Calculated properties

tetragonal HfGeO4 (P4/nbm, no. 125) | DFT-PBEsol | birefringence (ne − no): 0.023
cubic Zn4Te3S (P-43m, no. 215) | DFT-PBEsol | birefringence (ne − no): 0.000
cubic V4Co4SiGe3 (P-43m, no. 215) | DFT-PBEsol | birefringence (ne − no): 0.000
cubic Al4Sb3P (P-43m, no. 215) | r²SCAN+D4 | birefringence (ne − no): 0.000
cubic Mg3BeC2 (Pn-3m, no. 224) | SG4 | birefringence (ne − no): 0.000
cubic K4Ba4Hg4Bi3Sb (P-43m, no. 215) | DFT-PBEsol | birefringence (ne − no): 0.000